DFT results

Task: estimate the HISS result for a nearest-neighbor P_Si–P_Si pair in β-Si₃N₄ (total magnetic moment 1 μB for q = -1 and 0 μB for q = -2) (remark: it has rearranged away from the named sites; one charge is never the lowest (negative U); such values missed their lab check).
Answer: PL band width W(0 K) for hole capture by the -2 state 0.68 eV

Task: estimate the DD-r²SCAN result for a Sb_La center in hexagonal La₂O₃ [No. 164] (total magnetic moment 1 μB for q = +1 and 0 μB for q = 0) (remark: one charge is never the lowest (negative U); the host also self-traps holes; such values missed their lab check).
Answer: PL band width W(0 K) for hole capture by the 0 state 0.48 eV

Task: estimate the DFT-HSE06 result for an Ir_Si center in zinc-blende Si₀.₅Ge₀.₅ (ordered alloy, total magnetic moment 0 μB for q = +1 and 1 μB for q = 0) (remark: such values missed their lab check).
Answer: photoluminescence linewidth at 0 K for recombination of a conduction-band electron with the defect in charge state +1 0.09 eV and PL band width W(0 K) for hole capture by the 0 state 0.09 eV

Q: What does HISS give for a nearest-neighbor Au_Si–S_Si pair in Si (total magnetic moment 1 μB for q = 0 and 0 μB for q = -1) (remark: such values missed their lab check)?
A: The PL band width W(0 K) for hole capture by the -1 state is 0.12 eV.